DFT results

Formula	Case	Functional	Remark	Result
substitutional Si on the Ga site at the As-terminated Al(001)/GaAs(001) interface	at a coverage of 1.56 × 10¹⁴ atoms cm⁻²	HSE	an idealized interface; the same calculation in r2SCAN failed its lab check on Si and Ge	n-SBH shift relative to the undoped interface -0.56 eV
hexagonal La (0001)/TiO2 (110) [P42/mnm] stack	-	r2SCAN+rVV10	-	shortest nearest-neighbor distance across the interface 2.30 Å; interfacial dipole shift -1.68 eV